{"formula": "RbTaO3", "sg": "Pm-3m", "xc": "G0W0 from r2SCAN (with r2SCAN's spin-orbit coupling added)", "theoretical difference between the direct and fundamental band gaps (G0W0+SOC) [eV]": 0.49}
{"formula": "1T-SnSe2", "sg": "P-3m1", "xc": "G0W0 from r2SCAN (with r2SCAN's spin-orbit coupling added)", "theoretical difference between the direct and fundamental band gaps (G0W0+SOC) [eV]": 0.56}
{"formula": "pyrochlore Nb2Cd2O7", "xc": "G0W0 from r2SCAN (with r2SCAN's spin-orbit coupling added)", "theoretical difference between the direct and fundamental band gaps (G0W0+SOC) [eV]": 0.40}
{"formula": "tetragonal Ti3GeO8", "sg": "P-4m2, tetragonal", "xc": "G0W0 from r2SCAN (with r2SCAN's spin-orbit coupling added)", "theoretical difference between the direct and fundamental band gaps (G0W0+SOC) [eV]": 0.27}